Computed values

1. reaction Rh(C2H4)2(acac)* → Rh(C2H4)2* + acac* on Rh(211) precovered with 5.6 Al per nm², 1.78 nm² cell, acac: acetylacetonate: rev-vdW-DF2 (remark: this method missed its lab check on clean surfaces' barriers; it may split as it lands) barrier height from the adsorbed reactant to the transition state 0.11 eV
2. splitting of AlH3(N(CH3)3)* into AlH3* and N(CH3)3* on the Ru(0001) surface precovered with 5.9 Cl per nm², supercell area of 1.02 nm²: rev-vdW-DF2 (remark: this method missed its lab check on clean surfaces' barriers; the barrier may be too high, as the path starts above the reactants' lowest state) barrier height from the adsorbed reactant to the transition state 1.65 eV, energy of the activated complex relative to the reactant in the gas phase -1.83 eV, TS energy shift, covered minus clean surface, gas-referenced 0.96 eV